Calculated properties

At the ωB97M-V with measured sublimation enthalpies level, the reaction Co(EtCp)2(g) + 5 (CH3)3CNH2(g) → Co(s) + 5 CH3C(CH2)NH2(g) + 19/2 C2H4(g) (remark: this method missed its lab check) shows a reaction enthalpy at 298 K of 10.07 eV. According to CCSD(T) with measured sublimation enthalpies and rev-vdW-DF2's formation energy of the solid, MoSi2(s) deposition via Mo(N(CH3)2)4(g) + 2 SiH3CH3(g) → MoSi2(s) + 4 CH3NCH2(g) + 5 H2(g) + 2 CH3(g) has a reaction enthalpy at 298 K of 4.14 eV. At the ωB97M(2) with measured sublimation enthalpies and rev-vdW-DF2's formation energy of the solid level, the reaction Ti(N(CH3)2)3Cp(g) + 8 Al(CH3)2Cl(g) + 9/2 H2(g) → Al3Ti(s) + AlCp(g) + 4 Al(CH3)Cl2(g) + 3 HCN(g) + 15 CH4(g) (remark: the same calculation in ωB97M-V missed its lab check) shows a reaction enthalpy at 298 K of -2.54 eV. According to ωB97M(2) with measured sublimation enthalpies, the reaction Ni(EtCp)2(g) + 14 O2(g) → Ni(s) + 14 CO2(g) + 9 H2(g) (remark: the same calculation in ωB97M-V missed its lab check) has a reaction enthalpy at 298 K of -57.44 eV. According to CCSD(T) with measured sublimation enthalpies and rev-vdW-DF2's formation energy of the solid, the reaction Ru(Me-amd)2(CO)2(g) + AlH(CH3)2(g) → RuAl(s) + 3 C2H4(g) + 4 HCN(g) + 2 CO(g) + 9/2 H2(g) (Me-amd: N,N'-dimethylacetamidinate) has a reaction enthalpy at 298 K of 6.16 eV. At the ωB97M-V with measured sublimation enthalpies level, the reaction 5/3 AlH3(N(CH3)3)(g) + WBr5(g) → W(s) + 5/3 AlBr3(g) + 5/3 N(CH3)3(g) + 5/2 H2(g) (remark: this method missed its lab check) shows a reaction enthalpy at 298 K of -5.12 eV. At the ωB97M-V with measured sublimation enthalpies level, the reaction Ir(CH2CHCH2)(CO)3(g) + 19/2 O3(g) → Ir(s) + 6 CO2(g) + 2 H2(g) + 19/2 O2(g) + 1/2 H2O(g) (remark: this method missed its lab check) shows a reaction enthalpy at 298 K of -39.44 eV. At the CCSD(T) with measured sublimation enthalpies level, the reaction Pt(CH3)3Cp(g) + 23 H2O2(g) → Pt(s) + 8 CO2(g) + 30 H2O(g) shows a reaction enthalpy at 298 K of -78.10 eV. At the ωB97M-V with measured sublimation enthalpies level, the reaction Ru(EtCp)(dmpd)(g) + CH3OH(g) → Ru(s) + Hdmpd(g) + EtCpH(g) + HCHO(g) (EtCpH: 1-ethylcyclopentadiene, Hdmpd: 2,4-dimethyl-1,3-pentadiene, dmpd: 2,4-dimethylpentadienyl) (remark: this method missed its lab check) shows a reaction enthalpy at 298 K of 0.29 eV. At the ωB97M-V with measured sublimation enthalpies and rev-vdW-DF2's formation energy of the solid level, the reaction 5 Ti(CH3)2Cp2(g) + 13 SiCl4(g) + 36 H2(g) → Ti5Si3(s) + 10 cyclo[CH(SiH3)CHCHCHCH](g) + 5 C2H4(g) + 52 HCl(g) (remark: this method missed its lab check) shows a reaction enthalpy at 298 K of 46.24 eV. According to ωB97M(2) with measured sublimation enthalpies and rev-vdW-DF2's formation energy of the solid, the reaction Co(iPr-dad)2(g) + AlH(CH3)2(g) → CoAl(s) + 14/3 CH3CCH(g) + 4 HCN(g) + 49/6 H2(g) (iPr-dad: 1,4-diisopropyl-1,4-diazabutadiene) (remark: the same calculation in ωB97M-V missed its lab check) has a reaction enthalpy at 298 K of 13.84 eV. According to ωB97M(2) with measured sublimation enthalpies and rev-vdW-DF2's formation energy of the solid, the reaction Ni(acac)2(g) + SiH3N(CH3)2(g) → NiSi(s) + 2 Hacac(g) + CH3NCH2(g) + H2(g) (Hacac: acetylacetone (enol), acac: acetylacetonate) (remark: the same calculation in ωB97M-V missed its lab check) has a reaction enthalpy at 298 K of 0.30 eV. According to CCSD(T) with measured sublimation enthalpies, the reaction Al(CH3CH(CH2)CH3)3(g) + 1/4 [CuCl]4(g) → Cu(s) + Al(CH3CH(CH2)CH3)2Cl(g) + CH3C(CH2)CH3(g) + 1/2 H2(g) has a reaction enthalpy at 298 K of -0.37 eV. According to CCSD(T) with measured sublimation enthalpies and rev-vdW-DF2's formation energy of the solid, the reaction Ti(N(CH3)2)4(g) + 4 SiH2I2(g) → TiSi2(s) + 2 SiI4(g) + 2 HN(CH3)2(g) + 2 CH3NCH2(g) + 4 H2(g) has a reaction enthalpy at 298 K of 1.74 eV. At the ωB97M(2) with measured sublimation enthalpies and rev-vdW-DF2's formation energy of the solid level, the reaction Ni(EtCp)2(g) + H2(g) + 2 SiH4(g) → NiSi2(s) + 7 C2H4(g) (remark: the same calculation in ωB97M-V missed its lab check) shows a reaction enthalpy at 298 K of 1.08 eV. At the CCSD(T) with measured sublimation enthalpies level, the conversion of gaseous RhH(PF3)4 + 9/2 O3 into solid rhodium and the gaseous by-products 4 POF3 + 9/2 O2 + 1/2 H2O shows a reaction enthalpy at 298 K of -18.82 eV. According to ωB97M-V with measured sublimation enthalpies and rev-vdW-DF2's formation energy of the solid, the reaction Ti(C6H6)2(g) + 3 SiH2Cl2(g) → TiSi(s) + 2 C6H6(g) + 2 SiHCl3(g) + 2 H2(g) (remark: this method missed its lab check) has a reaction enthalpy at 298 K of -2.61 eV. According to CCSD(T) with measured sublimation enthalpies and rev-vdW-DF2's formation energy of the solid, the reaction WCl6(g) + 10 SiH3Cl(g) → WSi2(s) + 8 SiCl2(g) + 15 H2(g) has a reaction enthalpy at 298 K of 5.58 eV. At the ωB97M-V with measured sublimation enthalpies and rev-vdW-DF2's formation energy of the solid level, the reaction Ru(dmbd)(CO)3(g) + 6 AlH3(N(CH3)3)(g) → RuAl6(s) + 6 N(CH3)3(g) + 2 CH3CHCH2(g) + 3 CO(g) + 8 H2(g) (dmbd: 2,3-dimethylbutadiene) (remark: this method missed its lab check) shows a reaction enthalpy at 298 K of 0.10 eV. At the ωB97M(2) with measured sublimation enthalpies and rev-vdW-DF2's formation energy of the solid level, the reaction Ni(CH2CHCH2)2(g) + 3 [Al(CH3)2Cl]2(g) + 5/2 H2(g) → NiAl(s) + 2 Al(CH2CHCH2)(CH3)2(g) + 3 Al(CH3)Cl2(g) + 5 CH4(g) (remark: the same calculation in ωB97M-V missed its lab check) shows a reaction enthalpy at 298 K of 0.66 eV. At the CCSD(T) with measured sublimation enthalpies and rev-vdW-DF2's formation energy of the solid level, the reaction 1/2 [ScCl3]2(g) + 12 Al(CH3)2Cl(g) → Al3Sc(s) + 6 Al(CH3)Cl2(g) + 3 AlCl(g) + 18 CH3(g) shows a reaction enthalpy at 298 K of 36.26 eV. At the ωB97M-V with measured sublimation enthalpies level, the reaction MoCp(CO)2(NO)(g) + 4 H2(g) → Mo(s) + HCN(g) + 3 CO(g) + 3 CH4(g) (remark: this method missed its lab check) shows a reaction enthalpy at 298 K of -2.98 eV. At the ωB97M(2) with measured sublimation enthalpies and rev-vdW-DF2's formation energy of the solid level, the reaction 1/2 [ScCl3]2(g) + 5/4 Si2H6(g) → ScSi(s) + 3/2 SiCl2(g) + 15/4 H2(g) (remark: the same calculation in ωB97M-V missed its lab check) shows a reaction enthalpy at 298 K of 2.97 eV. According to ωB97M-V with measured sublimation enthalpies and rev-vdW-DF2's formation energy of the solid, the net deposition reaction 5 Mo(CO)6(gas) + 3 SiHCl3(gas) + 3 H2(gas) = Mo5Si3(solid) + 30 CO(gas) + 9 HCl(gas) (remark: this method missed its lab check) has a reaction enthalpy at 298 K of 14.59 eV.